Q: What does DFT (r2SCAN) give for the (140) surface of Sr₂Zn₃O₅ (space group Amm2) (remark: may be polar)?
A: The surface energy is 0.87 J/m2.

Q: What does r2SCAN+rVV10 give for the (103) surface of CaCd₂ZnSe₄ (space group I-4)?
A: The surface energy is 0.56 J/m2.

Task: estimate the DFT (r2SCAN) result for the (211) surface of KInTe₂ (space group I4/mcm).
Answer: surface energy 0.26 J/m2

Q: What does r2SCAN+rVV10 give for the (001) surface of BaSc₂Bi₂O (space group P4/mmm)?
A: The surface energy is 0.68 J/m2.

Task: estimate the DFT (r2SCAN) result for the (012) surface of Sr₃Mg₇Ga₄ (space group Immm).
Answer: surface energy 0.80 J/m2

Q: What does r2SCAN+rVV10 give for the (110) surface of Ag2TeS2 (space group C2/m)?
A: The surface energy is 0.34 J/m2.

Q: What does DFT (r2SCAN) give for the (100) surface of Mg₃ZnTe₄ (space group P-43m)?
A: The surface energy is 0.53 J/m2.

Task: estimate the DFT (r2SCAN) result for the (110) surface of Sc₅GeTe₄ (space group I4/m).
Answer: surface energy 0.54 J/m2

Q: What does r2SCAN+rVV10 give for the (110) surface of Hg₃CdTe₄ (space group P-43m)?
A: The surface energy is 0.29 J/m2.

Q: What does r2SCAN+rVV10 give for the (102) surface of Zr₄AuIn₃ (space group P4/mmm)?
A: The surface energy is 1.82 J/m2.

Q: What does DFT (r2SCAN) give for the (100) surface of Cs₂LiTbCl₆ (space group Fm-3m)?
A: The surface energy is 0.23 J/m2.

Task: estimate the DFT (r2SCAN) result for the (321) surface of LaMg8Al4 (space group I4/mmm).
Answer: surface energy 0.89 J/m2

Q: What does DFT (r2SCAN) give for the (111) surface of Mg₂MnGa₃ (space group Cmcm)?
A: The surface energy is 0.94 J/m2.

Task: estimate the DFT (r2SCAN) result for the (001) surface of Ba2Mg3Si4 (space group C2/m).
Answer: surface energy 0.62 J/m2

Task: estimate the r2SCAN+rVV10 result for the (011) surface of Ba₂VS₄ (space group P2₁/m).
Answer: surface energy 0.45 J/m2

Q: What does DFT (r2SCAN) give for the (100) surface of UAl (space group Pmma)?
A: The surface energy is 1.27 J/m2.